DFT results

HSE06-D3(BJ)//r²SCAN+rVV10 run on Si(100)-(2×1), with one H on each dimer atom, etch step (*O)(*Si)(*SiH)SiF + HF(g) + H2O(g) → (*O)(*SiH)SiF2 + *SiH + H2O(g) (HF breaking the Si-Si back bond, with H2O as the proton's relay; O inserted in one of its back bonds), 1.18 nm² cell (remark: not checked against measurements) finished: co-adsorption energy of the two reactant molecules (negative if bound) = -0.83 eV, energy of reaction for infinitely separated reactants and products = -1.31 eV, ΔE (separated reactants → adsorbed products) = -1.61 eV, E_des of the gaseous product = 0.30 eV
r²SCAN+rVV10 run on SiO2(101) surface (α-cristobalite) bearing 4.9 OH/nm² as single silanols, reaction O-Si(nPr)Cl2* + H2O + H2O → O-Si(nPr)Cl(OH)* + HCl + H2O (co-reactant's ligand exchange; following O-H* + Si(nPr)Cl3 → O-Si(nPr)Cl2* + HCl; the grafted Si is bonded to one O of the surface), periodic surface cell, 1.63 nm² (remark: not checked against measurements) finished: co-adsorption energy of both molecules before reaction, negative if bound = -1.27 eV, E_rxn (separated products vs. separated reactants) = -0.25 eV, best-site reaction energy including product desorption, from separated reactants to separated products (best of the sites found) = -0.37 eV, ΔE_rxn from the separated reactants to the adsorbed products, prior to desorption = -1.12 eV, E(both gaseous products desorbed) − E(both adsorbed) = 0.88 eV
RPBE//r²SCAN+rVV10 run on β-Si3N4(10-10) with 4.5 NH2 and 4.5 NH per nm², etch step (*N)2SiF2 + HF(g) + NH3(g) → (*N)SiF3 + *NH + NH3(g) (HF breaking the Si-N back bond, with NH3 as the proton's relay; once the site has reacted with 1 HF), 1.32 nm² cell (remark: not checked against measurements) finished: co-adsorption energy of both molecules before reaction (negative if bound) = -0.66 eV, reaction energy at infinite separation of both reactants and products = -0.67 eV, ΔE_rxn (separated reactants → adsorbed products, before desorption) = -0.66 eV, E_des(product) = 0.00 eV
RPBE//r²SCAN+rVV10 run on Ge(110), with one H on each top Ge atom, etch step (*Ge)(*GeH)2GeH + H2O(g) + NH3(g) → (*Ge)(*GeH)2Ge(OH) + H2(g) + NH3(g) (H2O replacing H, with NH3 as the proton's relay), 1.36 nm² cell (remark: not checked against measurements) finished: co-adsorption energy of the two reactant molecules (negative if bound) = -0.16 eV, energy of reaction for infinitely separated reactants and products = 0.10 eV, ΔE (separated reactants → adsorbed products) = 0.09 eV, E(both gaseous products desorbed) − E(both adsorbed) = 0.01 eV
HSE06-D3(BJ)//r²SCAN+rVV10 run on fluorinated anatase TiO2(101), with 5.2 terminal F and 5.2 bridging F per nm², etch step *TiF2 + *O + HF(g) + HF(g) → *TiF2-F + *O-H + HF(g) (HF splitting its H-F bond over TiF2 and O, with a second HF as the proton's relay), supercell cross-section 1.16 nm² (remark: not checked against measurements) finished: co-adsorption energy of the two reactant molecules (negative if bound) = -0.58 eV, energy of reaction for infinitely separated reactants and products = 0.70 eV, ΔE (separated reactants → adsorbed products) = 0.42 eV, E_des of the gaseous product = 0.28 eV
RPBE//r²SCAN+rVV10 run on GaAs(110), with one OH on each top Ga and one H on each top As, etch step *Ga + *OH + HF(g) + HF(g) → *Ga-F + HF(g) + H2O(g) (HF turning OH into H2O, with a second HF as the proton's relay), 1.35 nm² cell (remark: not checked against measurements; the surface is metastable, as it has a lower form) finished: co-adsorption energy of both molecules before reaction (negative if bound) = -0.82 eV, reaction energy at infinite separation of both reactants and products = -0.45 eV, ΔE_rxn (separated reactants → adsorbed products, before desorption) = -0.60 eV, E_des,total (both gaseous products) = 0.16 eV
HSE06-D3(BJ)//r²SCAN+rVV10 run on Si0.5Ge0.5(100)-(2×1), with one H on each dimer atom, etch step (*Ge)Ge(OH)3 + H2O(g) + H2O(g) → *GeH + Ge(OH)4(g) + H2O(g) (H2O breaking the last Ge-Ge back bond, with a second H2O as the proton's relay; once the site has reacted with 2 H2O), 1.22 nm² cell (remark: not checked against measurements; one random arrangement of the alloy) finished: co-adsorption energy of both molecules before reaction (negative if bound) = -0.97 eV, reaction energy at infinite separation of both reactants and products = 0.39 eV, ΔE_rxn (separated reactants → adsorbed products, before desorption) = -0.54 eV, E_des,total (both gaseous products) = 0.93 eV
HSE06-D3(BJ)//r²SCAN+rVV10 run on fluorinated monoclinic HfO2(001), with 7.6 bridging F per nm², etch step *HfF2 + *O + HF(g) + H2O(g) → *HfF2-F + *O-H + H2O(g) (HF splitting its H-F bond over HfF2 and O, with H2O as the proton's relay), 1.06 nm^2 surface supercell (remark: not checked against measurements; the surface is metastable, as it has a lower form) finished: co-adsorption energy of both molecules before reaction (negative if bound) = -1.96 eV, reaction energy at infinite separation of both reactants and products = -1.54 eV, ΔE_rxn (separated reactants → adsorbed products, before desorption) = -2.17 eV, E_des(product) = 0.64 eV